DFT results

| Compound | Symmetry | System | Functional | Result | measured |
|---|---|---|---|---|---|
| BGaP2 | P3m1 | - | PET-OMAD-S (machine-learned potential) | formation energy -0.16 eV atom⁻¹ | - |
| tantalum nitride (TaN) | P-62m | +3% shear strain between [11-20] and [1-100] | DFT-PBEsol | ρ(300 K) 11.0 μΩ-cm | unstrained TaN (ε, P-62m): resistivity = 128 μΩ cm |